DFT results

| Formula | Symmetry | System | Theory | Remark | Result |
|---|---|---|---|---|---|
| Ba-Au-Ag compound Ba₂Au₅Ag₅ | #47 | neutral Ag vacancy defect (next to 3 Ag and 5 Au), 24-atom supercell | r2SCAN+SOC | - | density of states N(E) averaged over approximately E_F ± 0.4 eV 0.363 states/eV per atom |
| CeMn4Cu3O12 | Im-3 | - | DFT-PBEsol | - | density of states N(E) averaged over approximately E_F ± 0.4 eV 0.597 states/eV per atom; spin polarization near E_F 2.35 %; maximum local spin moment 2.281 Bohr magnetons |
| Zr₂Ta₂WC₅ (zirconium tantalum tungsten carbide) | #12 | Ti substitutional on Zr, 1 in every 6 substituted | rev-vdW-DF2 | - | density of states N(E) averaged over approximately E_F ± 0.4 eV 0.290 states/eV per atom |
| Sc-Co-Ni-Al compound Sc₄Co₁₅NiAl₄ | #160 | - | DFT-PBEsol | - | density of states N(E) averaged over approximately E_F ± 0.4 eV 1.193 states/eV per atom; spin polarization near E_F -39.65 %; maximum local spin moment 0.920 Bohr magnetons |
| SrIr2GaSn | Cmme | Pb substituting for Sn, 1 in 6 | DFT-HSE06 | - | density of states N(E) averaged over approximately E_F ± 0.4 eV 0.337 states/eV per atom |
| BaCuAs (barium copper arsenide) | #194 | neutral Ba vacancy defect, 24-atom supercell | DFT-HSE06 | doubtful | density of states N(E) averaged over approximately E_F ± 0.4 eV 0.266 states/eV per atom |
| TiMo2Si2Ge4 | C2 | - | r2SCAN-L | - | density of states N(E) averaged over approximately E_F ± 0.4 eV 0.389 states/eV per atom |
| BaPbTa₁₅O₃₂ (barium lead tantalum oxide) | #146 | - | DFT-HSE06 | - | density of states N(E) averaged over approximately E_F ± 0.4 eV 0.109 states/eV per atom |
| rhombohedral Ni₃C | - | Al substitutional on Ni, doped with 4.17% aluminum | DFT-HSE06 | - | density of states N(E) averaged over approximately E_F ± 0.4 eV 0.327 states/eV per atom |
| MgLaIr₂Ge₂ (magnesium lanthanum iridium germanide) | #164 | - | DFT-HSE06 | - | density of states N(E) averaged over approximately E_F ± 0.4 eV 0.365 states/eV per atom |
| Ca-Mg-Ag-Au compound CaMgAgAu₄ | #119 | - | DFT (LDA) | - | density of states N(E) averaged over approximately E_F ± 0.4 eV 0.309 states/eV per atom |
| NbMoN₂ (niobium molybdenum nitride) | #194 | F substitutional on N, doped with 6.25% fluorine | TM | doubtful: the cells may differ in a second way, such as a distortion that only some of them made, so their differences needn't come from the stated change | density of states N(E) averaged over approximately E_F ± 0.4 eV 0.303 states/eV per atom |
| TiCo₆P₄ (titanium cobalt phosphide) | #187 | S substitutional on P (6-fold site), 1 in every 12 substituted | DFT-HSE06 | - | density of states N(E) averaged over approximately E_F ± 0.4 eV 0.387 states/eV per atom |
| MgLa4Zn | P4/mmm | neutral Mg vacancy, 24-atom cell | DFT-r2SCAN | - | density of states N(E) averaged over approximately E_F ± 0.4 eV 1.261 states/eV per atom |
| Y-Pd-Ag compound Y₄Pd₂Ag | #166 | - | DFT-PBEsol | - | density of states N(E) averaged over approximately E_F ± 0.4 eV 0.872 states/eV per atom |
| V | #229 | substitutional Sn, 1 in every 32 substituted | DFT-PBEsol | - | density of states N(E) averaged over approximately E_F ± 0.4 eV 1.451 states/eV per atom |
| Ti₂Nb₂CN₃ | #123 | neutral Nb antisite on the Ti site (next to 6 N), 32-atom supercell | r2SCAN+D3(BJ)-ATM | - | density of states N(E) averaged over approximately E_F ± 0.4 eV 0.424 states/eV per atom |
| MgLaRhSi₂ (magnesium lanthanum rhodium silicide) | #119 | - | EV93 | - | density of states N(E) averaged over approximately E_F ± 0.4 eV 0.489 states/eV per atom |
| body-centered cubic Ta | - | - | r2SCAN+rVV10 | - | density of states N(E) averaged over approximately E_F ± 0.4 eV 1.263 states/eV per atom |
| BaPtIrGe₂ (barium platinum iridium germanide) | #119 | neutral Pt antisite on the Ir site, 25-atom supercell | DFT-PBEsol | - | density of states N(E) averaged over approximately E_F ± 0.4 eV 0.493 states/eV per atom |
| ZrNbN2 | P63mc | neutral Zr-on-Nb antisite, 32-atom cell | DFT-PBEsol | - | density of states N(E) averaged over approximately E_F ± 0.4 eV 0.374 states/eV per atom |
| InNiO₃ (indium nickel oxide) | #62 | - | DFT (LDA) | - | density of states N(E) averaged over approximately E_F ± 0.4 eV 0.411 states/eV per atom; maximum local spin moment 0.000 Bohr magnetons |
| La-Pt-In compound La₃Pt₂In₃ | #189 | neutral La vacancy defect, 24-atom supercell | DFT-HSE06 | - | density of states N(E) averaged over approximately E_F ± 0.4 eV 0.575 states/eV per atom |
| Ba3Sr3AgZn2 | P31m | - | AM05 | - | density of states N(E) averaged over approximately E_F ± 0.4 eV 1.091 states/eV per atom |